First-principles data

| Formula | Symmetry | Theory | Result |
|---|---|---|---|
| Sr2CaP2O8 | R-3m | a calculation of effective masses (r²SCAN on HSE06's structure, without spin-orbit coupling) | electron DOS mass 0.54 m0; m*_DOS,h 5.97 m0; average hole effective mass 3.15 m0; smallest vertical gap to the next band up among states near the conduction band edge 0.63 eV; smallest principal value of the conduction-band effective mass tensor 0.50 m0; maximum directional electron effective mass 0.65 m0 |
| Cu3TaTe2Se2 | Cmm2 | r²SCAN+rVV10 with independent particles and HSE06's gap | polarization anisotropy of the absorption onset 0.17 eV; ion-clamped dielectric constant within the independent-particle approximation (IPA) 8.20; photovoltaic efficiency limit for an absorber thickness of 500 nm 9.0 %; linear absorption coefficient at a wavelength of 589 nm 0.00 per μm |
| PaLaS4 | R-3m | r²SCANh, of the electrons alone, at long wavelengths | linear birefringence 0.091; refr. index 2.821 |
| NiTh6C4 | Cmcm | DFT (r2SCAN) | formation energy -0.39 eV atom⁻¹ |